First-principles data

Q: What does rev-vdW-DF2 give for CH3CCH2 on the (110) surface of tungsten?
A: The shortest C–W bond length between adsorbate and surface is 2.21 Å, the shortest H–W bond length between adsorbate and surface is 2.04 Å, the max. C-H bond length (adsorbate) is 1.16 Å and the largest C-C bond length inside the adsorbate is 1.52 Å.